Simulation summary

1T-TiTe2; optB86b-vdW; energy of formation: -0.7 eV per atom [expt.: formation enthalpy -0.736 eV/atom]